Computed values

crystal; space group; theory; electron band mass [m_e]
ZrIrBi; No. 216; MN15-L; 0.14